Formula, Theory, Remark, d_min(adatom–Ti) at the lowest-energy adsorption site [angstrom], "Height h at the preferred adsorption site, above the top atom of the clean surface [angstrom]", "Adatom local spin magnetic moment, magnitude, by Hirshfeld analysis at the energetically most favourable site [Bohr magnetons]"
single germanium atom on the (0001) face of titanium, PBEsol, the program warned about an electronic state, 2.56, 1.89, 0.00